First-principles data

[vdW-DF] Ca2IrB (R3m): density of states within about 0.4 eV of the Fermi energy = 0.595 states/eV per atom
[HSE06] NbTiCN (P-6m2), substitutional P impurity at the C site (PC) (next to 5 Nb), x_P = 16.7%: density of states within about 0.4 eV of the Fermi energy = 0.352 states/eV per atom